ferroelectric o-phase (Pca21) ZrO₂ (001) layer between two grounded Ti-terminated TiN (111) contacts, 8 cation planes thick, rock-salt TiN strained to fit the film, abrupt single-domain model, polarization counted from cubic fluorite, with 1/2 O added for each outermost cation at its top interface, polarized toward the top interface | r²SCAN+rVV10 (remark: not checked against measurements; a band edge is near the Fermi level in r2SCAN+rVV10, so carriers may spill into the film in the reference capacitor; electrons in the film probably pin an interface's barrier in the reference capacitor) | top-contact Schottky barrier for electrons minus that of the stoichiometric contact 0.11 eV